DFT results

Compound & Symmetry & System & Method & Mean density of states in a window of roughly ±0.2 eV centred on E_F [states/eV per atom] \\
\hline
RuNi3Al4 & P4/mmm & (110)-oriented surface, film 10.4 angstroms in thickness & HISS & 0.235 \\